A pair made of an antimony atom occupying a tin lattice site and a vacant tin site in tetragonal rutile SnO2 (charge -3, atom: Sb with 6 O at 1.89 to 2.07 Å, part of the defect) was studied in r²SCAN ΔSCF (remark: such values missed their lab check, which had only other elements), where its Sb 3d XPS chemical shift vs. Sb on the Sn site (q = +1) equals -1.91 eV, its initial-state term of ΔEB(Sb 3d) (reference: Sb on the Sn site, defect charge +1) equals -1.94 eV and its Sb 3d XPS shift due to final-state effects (referenced to antimony substituting for tin in the +1 charge state) equals 0.03 eV.

A sulfur atom occupying an arsenic lattice site in cubic BAs (F-43m) (in the growth that favours it most, with chemical potentials relative to the elements of -0.73 eV for S and 0 eV for As) was studied in r²SCAN with HSE06 band edges (remark: the defect may not keep this charge in a larger cell; not checked against measurements), where its E_f(q = -1, EF = E_VBM) equals 5.06 eV.

the gas-phase formation of Ta(SiH3)(CH3)3Cl and SiH3Cl from Ta(CH3)3Cl2 and Si2H6 by silylation was studied in ωB97M-V//ωB97X-D3(BJ) (remark: not checked against measurements), where its ΔrH(298 K) equals 84.4 kJ mol⁻¹, its molar Gibbs energy change on reaction at 100 °C and a pressure of 1 bar equals 83.6 kJ mol⁻¹, its molar Gibbs energy change on reaction at 200 °C and a pressure of 1 bar equals 82.6 kJ mol⁻¹, its molar Gibbs energy change on reaction at 300 °C and a pressure of 1 bar equals 81.4 kJ mol⁻¹ and its molar Gibbs energy change on reaction at 400 °C and a pressure of 1 bar equals 80.1 kJ mol⁻¹.

a single Cu adatom on Mo(110) with Co in a quarter of its top layer was studied in r²SCAN+rVV10 (remark: not checked against measurements; the added element's arrangement is assumed), where its ΔE_hop, easy direction equals 0.454 eV and its activation barrier for atomic exchange between the adatom and the surface layer equals 1.364 eV.

B2H6 on a Si(100)-(2×1) slab whose dimer atoms each carry one Cl (coverage 0.85 per nm², intact) was studied in r²SCAN+rVV10, where its net Bader charge of the adsorbate equals 0.00 e and its E_vac(after adsorption) − E_vac(before adsorption) equals -0.02 eV.

A Cl atom (in C3H7ClSi; bonded to Si, and to Ru of the surface) of reacted Si(nPr)Cl3 (split into C3H7ClSi (on O and Ru) and 2 × Cl (on Ru)) on Ru(0001) surface with a 1/4 ML p(2×2) oxygen adlayer in hcp hollow sites (coverage 0.99 per nm²) was studied in r²SCAN ΔSCF on r²SCAN+rVV10 geometries (remark: not checked against measurements; other products may be lower), where its core-level Cl 2p3/2 binding-energy shift (relative to Cl bonded to Si in gaseous Si(nPr)Cl3, after adding the adsorbate-free surface's work function) equals -2.24 eV, its initial-state part of the Cl 2p3/2 shift (relative to Cl bonded to Si in gaseous Si(nPr)Cl3, after adding the adsorbate-free surface's work function) equals 0.59 eV and its final-state (screening) part of the Cl 2p3/2 shift (relative to Cl bonded to Si in gaseous Si(nPr)Cl3, after adding the adsorbate-free surface's work function) equals -2.83 eV.

The (375) surface of TiN (Fm-3m) (unreconstructed, vicinal to N-ended (111), lowest-energy edge termination in PBEsol at midway chemical potentials, whose least coordinated atom is N with 3 neighbours, with 1 fewer N atom per period than the crystal and its terraces would have) was studied in RPBE on rescaled PBEsol geometries (remark: not checked against measurements), where its vacuum work function equals 4.6 eV. Measurements on TiN (Fm-3m) find a work function of 3.74 eV.

interstitial hydrogen in amorphous indium gallium zinc oxide (In:Ga:Zn = 4:1:1) (mean over sites) was studied in DD-PBE0 (remark: a learned potential made the glass; not checked against measurements; some of its traps are shallow in r2SCAN, and may ionise in a larger cell), where its charge-state transition level (1+/1−) under the CBM equals -0.58 eV and its Ec − E(+1/-1), both charge states taken after any downhill hop equals -0.58 eV.

Within r²SCAN+rVV10//rev-vdW-DF2, the reaction Pt(acac)2(g) + SiH3CH3(g) → PtSi(s) + 2 CH3C(O)CHCCH2(g) + HCHO(g) + 2 H2(g) + H2O(g) (acac: acetylacetonate) (remark: this method missed its lab check, putting depositions too far uphill) is found to have an E_elec(products) − E_elec(reactants) of 3.29 eV, a Gibbs free energy of reaction at 200 °C and 1 bar partial pressure of each gas of -0.20 eV, a Gibbs free energy of reaction at 300 °C and 1 bar partial pressure of each gas of -0.83 eV and a Gibbs free energy of reaction at 400 °C and 1 bar partial pressure of each gas of -1.46 eV.

monoclinic Hf0.5Zr0.5O2, space group P21/c, doped with beryllium (3.12% of cation sites) and containing 1.56% compensating oxygen vacancies (clamped to the polar phase's (111) plane at 0% biaxial strain, in its own lowest orientation, one quasi-random Zr16Hf15BeO63 cell) was studied in r²SCAN+rVV10 (remark: the monoclinic phase is strongly distorted), where its effective coordination number of Be equals 3.0, its mean bond length around Be equals 1.577 Å, its effective coordination number of Hf equals 6.1, its mean bond length around Hf equals 2.112 Å, its effective coordination number of Zr equals 6.2 and its mean bond length around Zr equals 2.131 Å.

Interstitial Mo in Si2ON2 (Cmc21) was studied in r2SCAN meta-GGA, where its Q_Bader(Mo), q = +3 equals 1.76 e, its Q_Bader(Mo), q = +2 equals 1.34 e, its Q_Bader(Mo), q = +1 equals 0.88 e, its Q_Bader(Mo), q = 0 equals 0.60 e, its Q_Bader(Mo), q = -1 equals 0.27 e and its Q_Bader(Mo), q = -2 equals -0.06 e.

Within r²SCAN with HSE06 band edges, an arsenic atom occupying a titanium lattice site in tetragonal PbTiO3 (in the growth that favours it most, with chemical potentials relative to the elements of -0.43 eV for As and -6.09 eV for Ti) (remark: not checked against measurements) is found to have an E_f(q = +1, EF = E_VBM) of -0.43 eV, an E_f(q = 0, EF = E_VBM) of 1.76 eV, an E_f(q = -1, EF = E_VBM) of 3.34 eV and an energy of defect formation with the Fermi level at the gap centre of 1.10 eV.

Within r2SCAN meta-GGA, a Zn atom (bonded to 4 O; 2.75 Å from the defect) at an O vacancy holding one H (charge -1; as H on metal; the missing O was bonded to 1 Ga and 2 Zn; nearest metals Ga at 1.8 Å, Zn at 2.3 Å, Zn at 2.7 Å, In at 3.1 Å and Ga at 3.8 Å) in underdense amorphous InGaZnO4 of density 4.75 g/cm³ (remark: not checked against measurements; a learned potential made the glass; metals trap two of the electrons, and in HSE06 such forms are almost never as stable as charge +1; without the cell's charged background, about 0.2 eV higher per unit of positive charge; with the core hole its sign may differ) is found to have an initial-state Zn 1s core-level binding energy shift relative to the Zn average in the defect-free film of -0.01 eV and a Zn 1s binding energy shift without final-state effects, relative to the same atom in the absence of the defect of 0.45 eV.

Al (Fm-3m) (in compression along [110], other stresses relaxed) was studied in r2SCAN meta-GGA (remark: not checked against measurements; approximate; only a few wavevectors were tested), where its soft-phonon-limited theoretical strength (true stress) equals 33.6 GPa and its compressive engineering strain at first instability equals 12.8 %.

one W atom on free-standing monolayer 1H-WS2 with one W vacancy was studied in r²SCAN+rVV10 (remark: not checked against measurements; the atom falls into the opening, which then holds it; leaving the opening costs more), where its trans-sheet penetration energy barrier measured from the as-landed position equals 0.00 eV.

Ti(cyclo[CCHCHCHCHCH]) adsorbed on Si-terminated TiSi(210) (axes b < c < a) was studied in rev-vdW-DF2, where its d_min(Ti–Si), adsorbate Ti to surface Si equals 2.45 Å, its shortest Ti-Ti bond length at the adsorbate/surface interface equals 2.86 Å, its d_min(C–Si), adsorbate C to surface Si equals 1.93 Å, its d_min(C–Ti), adsorbate C to surface Ti equals 2.31 Å, its largest Ti-C bond length inside the adsorbate equals 2.36 Å and its max. C-C bond length (adsorbate) equals 1.46 Å.

an isolated slab with 6 metal-atom layers built from bulk P42/nmc Hf0.5Zr0.5O2 in the (001) orientation (indexed on a 3.6 × 3.6 × 5.2 Å cell, Hf and Zr in alternate planes, with 3 H2O taken up on each face per 26 Å² cell) was studied in PBEsol on r²SCAN+rVV10 geometries (remark: not checked against measurements; the film left that phase as it relaxed, and what it became depends on the search), where its slab energy in excess of the bulk crystal and free H2O at 0 K, divided by the total area of both surfaces equals -0.666 J/m2 and its excess energy over the bulk monoclinic (P21/c) polymorph and free H2O molecules at 0 K equals -70.9 meV per cation.

Within B2GP-PLYP-D3(BJ)//ωB97X-D3(BJ), gaseous IrCl2(OH) (name: dichloro(hydroxo)iridium) (remark: a ground state's spin is unsure) is found to have a triplet energy relative to the singlet (without ZPE) of 0.21 eV.

Within HSE06 on r²SCAN+rVV10 geometries, Sr on the Zn site at the 180° domain boundary on the (21-30) plane in wurtzite ZnO (an IDB* with a kink every 2½ cells, whose step moves those kinks, charge 0, one defect per 89 Å² of wall) (remark: not checked against measurements) is found to have an Eb (wall step through the defect, easier direction) of 0.394 eV, an energy barrier for the domain wall to step through the defect in the harder direction of 0.407 eV, an overall DW propagation barrier across the defect site (easier direction) of 0.665 eV, an overall migration barrier of the domain wall past the defect in the harder direction of 0.684 eV and a domain-wall motion barrier without the defect, for the same wall area of 0.486 eV.

Within ωB97M-V//ωB97X-D3(BJ), the gas-phase dissociative electron attachment e⁻ + TaMeCl → TaCl⁻ + CH3 (remark: not checked against measurements; includes a large, rough spin-orbit shift; a ground state's spin is unsure) is found to have a thermodynamic threshold energy at 0 K of 1.75 eV.

Within HSE06 ΔSCF on r²SCAN geometries, a pair made of interstitial hydrogen and an oxygen interstitial in cubic Y2O3 (Ia-3) (charge -1, atom: O with 1 H at 1.01 Å, 4 Y at 2.30 to 2.43 Å and 6 O at 2.44 to 2.68 Å, part of the defect) (remark: such values missed their lab check) is found to have an O 1s core-electron binding energy shift (ΔCEBE) relative to the pristine lattice of 0.58 eV.

Within r2SCAN meta-GGA, a Ga atom (bonded to 4 O; 3.29 Å from the defect) at an O vacancy holding two H (charge 0; as two H on metals; the missing O was bonded to 3 Ga; nearest metals Ga at 1.6 Å, Ga at 2.0 Å, Ga at 2.1 Å, Ga at 3.5 Å and Ga at 3.5 Å) in Ga-Zn-O in the amorphous phase (Ga:Zn at. ratio 5:1) (remark: such values missed their lab check; a learned potential made the glass) is found to have a quadrupole interaction constant C_Q of the ⁷¹Ga nucleus of 23.2 MHz and an asymmetry parameter η of the electric field gradient tensor of 0.58.

The reaction OH* + BuCCH → C6H9* + H2O (BuCCH = 1-hexyne) on methylated amorphous SiO2 with 2.8 Si-CH3/nm² and 1.4 OH/nm² (model of SiOCH) (1.45 nm² cell) was studied in ωB97M-V//r²SCAN+rVV10 (remark: not checked against measurements; one patch of a glass that a learned potential made; the slab may have a lower form), where its E(adsorbed products) − E(separated reactants) equals 0.05 eV, its reaction energy including product desorption, relative to the separated reactants equals 0.27 eV and its reaction energy for desorption of the gaseous product equals 0.22 eV.

an isolated neutral Pd–Xe atom pair (lowest electronic state found, spin-unrestricted) was studied in scalar-relativistic MP2 (remark: less sure, as one determinant describes the pair poorly; unlike r2SCAN's), where its excess of α over β electrons at an interatomic distance of 0.9 Å equals 2.